Calculated properties

LaAuTiO4 (lanthanum gold titanium oxide) (space group P4/nmm, #129), P = 9 GPa; r2SCAN; mean density of states in a window of roughly ±0.4 eV centred on EF 0.088 states/eV per atom
GaAlPSb (space group P2/m, #10); PBEsol (remark: without LO-TO splitting); top zone-centre optical mode 402 1/cm